DFT results

- Al8Mo3 (C2/m), V_Mo, Wyckoff site of multiplicity 2 (2/m), cell setting with β = 101°: RPBE + dilute-defect thermodynamics (remark: the same calculation in r2SCAN missed its lab check on diffusion in compounds) E_f^eff (300 °C, stoichiometric) 1.58 eV, effective formation energy at 300 °C with 0.2 at.% excess Al 0.22 eV, effective formation energy at 300 °C with 0.2 at.% excess Mo 2.74 eV
- ZrTi2H4 (Fd-3m), after r2SCAN structural relaxation: LAK + Boltzmann transport with a constant mean free path (remark: not checked against measurements; its Fermi surface is small, so slight doping could change this greatly) orbital magnetoresistance with the field perpendicular to the current (three-axis average, field × mean free path = 100 T nm) 17 %, orbital magnetoresistance with the field perpendicular to the current (three-axis average, field × mean free path = 1000 T nm) 410 %, longitudinal orbital magnetoresistance Δρ/ρ at Bℓ = 100 T nm, averaged over three axes 7.5 %, longitudinal orbital magnetoresistance Δρ/ρ at Bℓ = 1000 T nm, averaged over three axes 60 %
- CH2NH* dissociation to CH2* and NH* on the silicon-terminated hexagonal MoSi2(10-11) surface: RPBE//rev-vdW-DF2 energy barrier for the surface reaction from the adsorbed initial state 1.44 eV, energy of the activated complex relative to the reactant in the gas phase 0.11 eV
- the aqueous oxidation of the Si-H bond of SiH(GeH3)F-H (a cluster model of SiGe) by HO2⁻, 3 further explicit waters, etchant at 1 mol/L, multistep oxidation: ωB97M-V/SMD//B3LYP-D4 (remark: this method missed its lab check; no saddle was found, so a constrained structure stands in for it) electronic energy of the first saddle point (Si–O bond formation) measured from the separated reactants -24.5 kJ/mol